{"formula": "P21/c HfO2 with 6.25% of the cations replaced by Ca and 12.5% by Nb", "case": "zero stress, one Hf26Nb4Ca2O64 special quasirandom structure (SQS)", "xc": "HSE06 on r2SCAN+rVV10 geometries", "remark": "not checked against measurements", "highest occupied energy level vs. that of the polar Pca2_1 polymorph, aligned on the anions [eV]": -0.03, "conduction band minimum relative to that of the polar Pca21 phase (aligned at the anions) [eV]": -0.02}
{"formula": "monoclinic P21/c ZrO2 with 3.12% Mg substitution on the cation sublattice and, on the O sublattice, 1.56% charge-compensating plus 1.56% uncompensated vacancies", "case": "zero stress, one Zr31MgO62 special quasirandom structure (SQS)", "xc": "HSE06 on r2SCAN+rVV10 geometries", "remark": "not checked against measurements", "highest occupied energy level vs. that of the polar Pca2_1 polymorph, aligned on the anions [eV]": -0.13, "conduction band minimum relative to that of the polar Pca21 phase (aligned at the anions) [eV]": -0.08}
{"formula": "antipolar orthorhombic (Pbca) Hf0.5Zr0.5O2 with Y on 6.25% of the cation sites and W on 3.12% of the cation sites", "case": "stress-free, one quasi-random Zr15Hf14Y2WO64 cell", "xc": "HSE06 on r2SCAN+rVV10 geometries", "remark": "not checked against measurements", "highest occupied energy level vs. that of the polar Pca2_1 polymorph, aligned on the anions [eV]": -0.13, "conduction band minimum relative to that of the polar Pca21 phase (aligned at the anions) [eV]": -0.08}
{"formula": "t-phase HfO2 (space group P42/nmc) with 12.5 cation% Al and 6.25 cation% W", "case": "zero stress, one Hf26Al4W2O64 special quasirandom structure (SQS)", "xc": "HSE06 on r2SCAN+rVV10 geometries", "remark": "not checked against measurements; the tetragonal cell is distorted, and is tetragonal only on average", "highest occupied energy level vs. that of the polar Pca2_1 polymorph, aligned on the anions [eV]": -0.16, "conduction band minimum relative to that of the polar Pca21 phase (aligned at the anions) [eV]": 0.37}